First-principles data

Calculations on EuTa₂O₆ (Pnma, #62) with r2SCAN yield a largest atomic moment of 6.62 μB, a magnetisation of 0.00 T and a lead of parallel spins over the best other order of -7 meV per magnetic atom. With r2SCAN+U, scaled to measurement, we obtain for Hf(SeO3)2 (P21/c) (ion: Mn4+) an energy of Mn⁴⁺'s ²E line from r2SCAN+U of 1.90 eV. With r2SCAN, we obtain for Ba₂Cd₂I (P6̄m2, #187) a shear modulus of 9 GPa and a Young's modulus of 24 GPa. With r2SCAN, we obtain for Zr₂TiCu₃ (P6₃/mmc, #194) a density of 7.29 g/cm³ and a states at Fermi level of 0.87 per eV per atom. Calculations on SrTiF₆ (R3̄, #148) with PBE0 yield a net magnetic moment of 0.00 μB/atom. Calculations on Sr2PI (R-3m) with HSEsol yield a net magnetic moment of 0.00 μB/atom. Calculations on K₂PdClF₃ (Amm2, #38) with HSE06 yield a theoretical least direct gap of 3.33 eV. With r2SCAN, we obtain for NaCaYF₆ (P3, #143) an electronic permittivity by r2SCAN of 2.28.